We ran HSE06 hybrid DFT on a Ni-on-Si substitution in 4H-silicon carbide (4H polytype, charge +1, spin 1/2, on the hexagonal site of Si, about Cs symmetry, nucleus: C with 4 Si at 1.88 to 1.89 Å, 4.75 Å from the atom with the most spin) and found that its carbon-13 contact hyperfine coupling is 8.43 MHz, its b(¹³C) (where A∥ = a + 2b) is 2.20 MHz, its net spin within the atom's Voronoi cell is 0.019 electrons, its s-orbital spin population in the atom's PAW sphere is 0.001 electrons and its l = 1 component of the spin population in the atom's PAW sphere is 0.010 electrons. When F at a substitutional site in diamond (carbon) (charge 0, spin 3/2, about C3v symmetry, nucleus: C with 4 C at 1.48 to 1.56 Å, 1.48 Å from the atom with the most spin, mean of 6 alike) is calculated with DD-PBE0 on HSE06 geometries (remark: a state with opposed spins is lower; not HSE06's ground state), the carbon-13 contact hyperfine coupling is -9.09 MHz, the b(¹³C) (where A∥ = a + 2b) is 0.52 MHz and the net spin within the atom's Voronoi cell is -0.004 electrons.